DFT results

the reaction TaF* → Ta* + F* on N-terminated ε-TaN(10-11); r2SCAN+rVV10//rev-vdW-DF2 (remark: this method puts whole depositions too far uphill); reaction energy relative to isolated adsorbed species, without coadsorbate interactions: 0.71 eV
m-ZrO$_2$(001) surface hydroxylated with 7.5 bridge-bonded OH per nm², reaction O-H* + ZrCp(NMe2)3 → O-Zr(C5H5)(NMe2)2* + HNMe2 (first ligand exchange), periodic surface cell, 1.07 nm²; rev-vdW-DF2//r2SCAN+rVV10 (remark: not checked against measurements; includes a rearrangement after desorption); desorption energy E$_{des}$ (gaseous product): -0.29 eV
Si(001) surface with a 2×1 surface unit cell and Cl termination, reaction SiH3(g) + Cl* → SiH3Cl(g) (abstraction by a radical) at a surface Si atom, periodic surface cell, 2.36 nm²; transition-state theory on HSE06-D3(BJ)//r2SCAN+rVV10 (remark: r2SCAN+rVV10 missed its lab check on barriers; a barrierless path may exist); log10 of the rate in s⁻¹ per unoccupied site for gas-phase reactant at 1 Torr crossing the barrier at 400 °C: 3.2; log10 of the rate in s⁻¹ per unoccupied site for gas-phase reactant at 1 Torr crossing the barrier at 600 °C: 3.4; log10 of the rate in s⁻¹ per unoccupied site for gas-phase reactant at 1 Torr crossing the barrier at 800 °C: 3.6; log10 of the rate in s⁻¹ per unoccupied site for gas-phase reactant at 1 Torr crossing the barrier at 1000 °C: 3.7
SiC [P6$_3$mc], carbon recoil atom, single 29.7 eV recoil event, 4H structure, one of the nonequivalent lattice sites, 4-fold coordinated by Si, 192-atom simulation cell, T = 0 K, initial velocity along [0.59 -1 0.41 -0.04] at 34° to a nearest-neighbor direction, aimed 0.4 Å wide of the C atom 3.0 Å ahead; RPBE on r2SCAN geometries (remark: not checked against measurements); excess potential energy ΔE$_{pot}$ over the pristine lattice at the trajectory's highest-energy snapshot: 24.23 eV